Computed values

Formula  System  Functional  Remark  Initial-state component of the Si 2p3/2 binding energy shift with respect to the substrate line [eV]
silicon (100) surface in the 2×1 reconstruction with one hydrogen atom bonded to each dimer atom  surface Si atom (bonded to 3 Si, and to Sb of the adsorbate; level with the adsorbate-free surface's top heavy atom) beside the adsorbed product of the step Si-H* + SbCl3 → Si-SbCl2* + HCl, θ = 0.85 nm⁻²  r2SCAN ΔSCF on r2SCAN+rVV10 geometries  its lab check passed, but had no case like this; the product may have lower forms  0.21